DFT results

## wurtzite-stannite Cu2HgGeS4 (Pmn21), Hg vacancy
r²SCAN with HSE06 band edges results
remark: further charges may be stable
charge-state transition level (0/-1) referenced to the VBM: 0.05 eV
charge-state transition level (0/-1) under the CBM: 1.13 eV
charge-state transition level (-1/-2) referenced to the VBM: 0.20 eV
charge-state transition level (-1/-2) under the CBM: 0.99 eV

## BaY2O4 (Pnma), O vacancy, site 4c at 0.07 0.25 0.57
DD-RSH-CAM results
remark: further charges may be stable
emission FWHM at 300 K for hole capture in charge state +1: 0.59 eV

## calcium gadolinium oxide Ca₃Gd₄O₉ (R3, rhombohedral)
r²SCAN results
shortest Gd–O distance: 2.21 angstrom
shortest Ca–O distance: 2.27 angstrom

## YZn3N3 (P63/mmc), interstitial H
DD-RSH-CAM results
charge-state transition level (+1/0) referenced to the VBM: 2.06 eV
charge-state transition level (+1/0) under the CBM: 0.00 eV